Calculated properties

compound	system	theory	remark	defect-to-electrode electron transfer (Bader charge analysis)
O vacancy (V_O) in an MIM stack of amorphous Al2O3 with Mo(110) electrodes	3.3 Å from the electrode's outer plane at interface 2, in the amorphous Al2O3, at a site bonded to 3 Al, 8.9×10¹³ per cm²	PBEsol	one site in one model	0.79